Computed values

a shorted capacitor of wurtzite AlN (0001) between RuAl(110) electrodes, 8 cation planes thick, CsCl-type RuAl strained to fit the film, abrupt single-domain model, polarized from bottom to top, with one N moved from the film's outermost layer into the electrode at the bottom interface, one per 83 Å², neutral cell | r²SCAN+rVV10 (remark: not checked against measurements; the electrode is strained by up to 6.2%) | relaxed d<sub>min</sub>(vac–Ru): 1.49 angstrom | relaxed d<sub>min</sub>(vac–N): 2.98 angstrom | relaxed d<sub>min</sub>(vac–Al): 1.79 angstrom | relaxed nearest-neighbour distance from the displaced N to Ru: 1.99 angstrom | relaxed nearest-neighbour distance from the displaced N to Al: 1.89 angstrom